Simulation summary

formula  symmetry  method  incompressibility [GPa]
Mg3In28CrN32  P3m1  DFT (r2SCAN)  135
KYCd2S4  R3m  r2SCAN+rVV10  53